Calculated properties

crystal, space group, case, functional, remark, result
m-hafnium(IV) oxide, -, "Cu_Hf, charge 0, spin 1/2, about C1 symmetry, nucleus: O with 1 Cu at 1.86 Å and 2 Hf at 2.13 to 2.17 Å, 2.77 Å from the atom with the most spin", PBEsol on HSE06 geometries, "a lower, rearranged state exists", ¹⁷O isotropic hyperfine coupling constant -5.50 MHz; anisotropic ¹⁷O hyperfine coupling constant b (A∥ = a + 2b) -5.84 MHz; ¹⁷O NQCC -6.83 MHz; Voronoi spin population of the atom 0.037 electrons
α-quartz silicon(IV) oxide, P3_221, "C_Si, charge +1, spin 1/2, about C1 symmetry, nucleus: O with 1 Si at 1.66 Å, with the most spin", r²SCAN on HSE06 geometries, in a test radical the isotropic part was over 25% off the all-electron value, ¹⁷O isotropic hyperfine coupling constant -93.4 MHz; anisotropic ¹⁷O hyperfine coupling constant b (A∥ = a + 2b) -132 MHz